Simulation summary

| Crystal | Space group | Case | Method | Gold Bader net charge at a total defect charge of +3 [e] | Gold Bader net charge at a total defect charge of +1 [e] |
|---|---|---|---|---|---|
| cubic La2O3 | Ia-3 | interstitial Au | r²SCAN | 0.95 | 0.22 |